| Compound | System | Theory | Remark | Result |
|---|---|---|---|---|
| non-crystalline InGaZnO<sub>4</sub> | reaction In-O + H2S → In-SH + H-O of one molecule with one In-O bond, representative In–O bond of 2.19 Å, attacked In 6-coordinated by O, leaving O bonded to 4 In at 108°, 112° and 139° to the bond, pristine glass before the molecule arrives | r2SCAN+rVV10 | a learned potential made the glass | Bader charge on the attacked In atom 1.96 e; q<sub>Bader</sub>(leaving O) -1.28 e |
| one-electron, one-H⁺ reduction of the aqueous dianion [WO<sub>2</sub>Cl<sub>2</sub>(OH)<sub>2</sub>]²⁻ giving [WOCl<sub>2</sub>(OH)<sub>3</sub>]²⁻ | - | ωB97M-V/SMD//B3LYP-D4 with 12 explicit outer waters | the method's mean absolute error on like measurements is 0.19 V | standard half-cell reduction potential versus SHE -0.37 V |
| GaN(10-10) with NH<sub>2</sub> singly capping each uppermost Ga and H singly capping each uppermost N, at an adsorbed HCl loading of 8.1 per nm² | removal of one surface atom as NH3(g), 0.99 nm² surface cell | RPBE//r2SCAN+rVV10 | not checked against measurements; an upper bound | removal energy of the most easily removed site found, with surface species providing any ligands 0.09 eV |
| aluminium nitride (AlN) | B–Y defect pair (B<sub>Al</sub>–Y<sub>Al</sub>), charge -1, spin 1/2, about Cs symmetry, nucleus: Al with 4 N at 1.88 to 1.92 Å and 1 B at 2.39 Å, 2.39 Å from the atom with the most spin, mean of 2 alike | r2SCAN on HSE06 geometries | - | site spin magnetisation (Voronoi-cell integration) 0.073 electrons |